First-principles data

r²SCAN+rVV10 run on unsupported 4-cation-layer ZrO2 (001) slab cleaved from the monoclinic P21/c phase, 2 O replaced by 2 F apiece on each surface per 27 Å² cell (remark: not checked against measurements) finished: out-of-plane distance between metal-ion layers 1 and 2, numbered from each free surface and averaged over the two = 2.609 angstrom, out-of-plane distance between metal-ion layers 2 and 3, numbered from each free surface and averaged over the two = 2.572 angstrom
r²SCAN+rVV10 run on a free-standing (100) film of 6 cation layers cut from antipolar orthorhombic (Pbca) Hf0.5Zr0.5O2, indexed on a 10.0 × 5.2 × 5.1 Å cell, Hf and Zr in alternate planes, with 2 H2O taken up on each face per 27 Å² cell (remark: not checked against measurements) finished: out-of-plane distance between metal-ion layers 1 and 2, numbered from each free surface and averaged over the two = 2.311 angstrom, out-of-plane distance between metal-ion layers 2 and 3, numbered from each free surface and averaged over the two = 2.697 angstrom, out-of-plane distance between metal-ion layers 3 and 4, numbered from each free surface and averaged over the two = 2.315 angstrom
r²SCAN+rVV10 run on free-standing (001) slab of tetragonal (P42/nmc) HfO2 with 6 cation layers, reference cell for hkl: 3.6 × 3.6 × 5.2 Å, adsorbate loading per face: 1 HCl per 25 Å² (remark: not checked against measurements; the film left that phase as it relaxed, and what it became depends on the search; sensitive to the arrangement of H) finished: interplanar spacing of cation planes 1 and 2, indexed from the surface with the higher vacuum energy level = 2.654 angstrom, interplanar spacing of cation planes 2 and 3, indexed from the surface with the higher vacuum energy level = 2.648 angstrom, interplanar spacing of cation planes 3 and 4, indexed from the surface with the higher vacuum energy level = 2.645 angstrom, interplanar spacing of cation planes 4 and 5, indexed from the surface with the higher vacuum energy level = 2.645 angstrom, interplanar spacing of cation planes 5 and 6, indexed from the surface with the higher vacuum energy level = 2.623 angstrom